Computed values

## cubic silver tetracyanoborate (AgBC4N4) (P-43m, No. 215), bromine-for-nitrogen substitution (Br(N)), 1 in every 16 substituted
HSE06 results
remark: doubtful
calculated widest gap near the Fermi level: 2.463 eV

## monoclinic BaPdSb2 (P21/m, No. 11), neutral missing palladium atom (v(Pd)), 32-atom cell, chemical potentials of the pure elements
HSE06 results
remark: doubtful: it includes the strain energy of another functional's geometry
formation energy: 1.74 eV

## monoclinic cobalt phosphosulphide (CoPS) (P21/c, No. 14), (010) surface, thickness t = 5.3 Å
LDA results
ionization energy: 4.96 eV

## tetragonal MoMnIr2 (P4/mmm, No. 123), neutral nitrogen interstitial (N(i)), 32-atom cell, chemical potentials of the pure elements
r2SCAN results
remark: doubtful: it includes the strain energy of another functional's geometry
formation energy: 0.98 eV

## orthorhombic NbPtPd4 (100) surface (Cmmm, No. 65), thickness t = 7.8 Å
PBEsol results
work function: 4.90 eV

## monoclinic ordered W0.5Mo0.5S0.5Se1.5 (Pm, No. 6)
LDA results
calculated band gap: 0.80 eV

## orthorhombic ordered Cd0.5Hg0.5S0.25Te0.75 (Pmm2, No. 25), neutral missing tellurium atom (v(Te)) (site 2 of 3), 32-atom cell, chemical potentials of the pure elements
BEEF-vdW results
remark: doubtful: it includes the strain energy of another functional's geometry
formation energy: 0.77 eV

## rhombohedral Ba2ZnAl (11-20) surface (R3m, No. 160), thickness t = 6.7 Å
PBEsol results
density of states within about 0.2 eV of the Fermi level: 1.123 states/eV per atom

## monoclinic Ca2AgCu2 (010) surface (C2/c, No. 15), thickness t = 11.1 Å
HSEsol results
calculated band gap: 0.00 eV

## monoclinic Nb2TiC3 (010) surface (C2/m, No. 12), thickness t = 4.7 Å
r2SCAN results
mean distance to the nearest neighbour: 2.153 Å
distance between the film's outermost nuclei: 3.149 Å
shortest distance between two atoms: 2.072 Å

## monoclinic ScZr2Au6 (100) surface (C2/m, No. 12), thickness t = 6.5 Å
HSE06 results
calculated band gap: 0.00 eV

## rhombohedral Cs2ScTlI6 (R-3, No. 148), bromine-for-iodine substitution (Br(I)), 1 in every 18 substituted
PBEsol results
calculated widest gap near the Fermi level: 2.264 eV
calculated gap between filled and empty levels: 2.264 eV

## SnSi9 (I-4), neutral Sn interstitial, 30-atom cell, Sn-rich
PBEsol results
formation energy: 3.65 eV

## cubic BaAuGe (P213, No. 198), arsenic-for-germanium substitution (As(Ge)), 1 in every 8 substituted
r2SCAN results
density of states within about 0.4 eV of the Fermi level: 0.439 states/eV per atom

## rhombohedral Ti2Se3 (R-3, No. 148), neutral hydrogen interstitial (H(i)), supercell size: 30 atoms
r²SCAN-L results
density of states within about 0.4 eV of the Fermi level: 0.677 states/eV per atom

## CdPo (F-43m), Ag substituting for Cd, 1 in 16
PBEsol results
calculated gap between filled and empty levels: 0.000 eV

## monoclinic ordered Mg0.5Hg0.5S (010) surface (Cm, No. 8), thickness t = 8.2 Å
HSE06 results
mean distance to the nearest neighbour: 2.421 Å
distance between the film's outermost nuclei: 6.620 Å
shortest distance between two atoms: 2.373 Å

## WCu4Al3, (110)-cut slab, t ≈ 8 Å, outermost Al atoms replaced with Ta
PBEsol results
mean distance to the nearest neighbour: 2.498 Å
height between the outermost atoms: 6.446 Å
distance from a replaced site to the nearest atom of the rest of the film: 2.556 Å

## CoZnSn, (100)-cut slab, thickness ≈ 10 Å, indices referred to the ordered cell, Fe substituted for the outermost Co
PBEsol results
mean distance to the nearest neighbour: 2.447 Å
height between the outermost atoms: 8.783 Å
distance from a replaced site to the nearest atom of the rest of the film: 2.397 Å

## hexagonal SrGa5 (11-20) surface (P6/mmm, No. 191), thickness t = 9.1 Å
HSEsol results
remark: doubtful: it includes the strain energy of another functional's geometry
surface energy: 0.72 J/m2

## rhombohedral ordered Cd0.5Zn0.5Te (R3m, No. 160), copper-for-cadmium substitution (Cu(Cd)), 1 in every 7 substituted
r²SCAN+D4 results
calculated widest gap near the Fermi level: 1.212 eV
calculated gap between filled and empty levels: 0.000 eV

## monoclinic Bi5SbTe2S7 (Cm, No. 8)
rev-vdW-DF2 results
mean electron effective mass: 0.14 m_e

## PbMgAsO4F (C2/c)
HSE06+BSE results
binding energy of the lowest direct exciton: 0.732 eV
refractive index at 589 nm with excitons: 2.068

## orthorhombic Pb3ZnSTe3 (110) surface (Amm2, No. 38), thickness t = 10.3 Å
HSE06 results
electron affinity: 3.45 eV